## (101) surface of α-cristobalite SiO$_{2}$ with 4.9 Q³ silanols/nm², band of the skeletal bend at CH bonded to two C and Hf (the lower in wavenumber of 2 such; 4 modes per cell) at the reacting site before the step O-Hf(C5H5)2Cl* + H2O → O-Hf(C5H5)2(OH)* + HCl (earlier: HfCp2Cl2 binds at O-H and loses Cl as HCl), 1.6 nm² cell
rev-vdW-DF2 results
remark: such values missed their lab check in r2SCAN+rVV10
harmonic wavenumber (intensity-weighted mean): 604 cm-1